EAM (force field) run on AgAl7 (Cmmm) finished: lowest ω_opt(Γ) (< 0 if imaginary) = 87.80 cm-1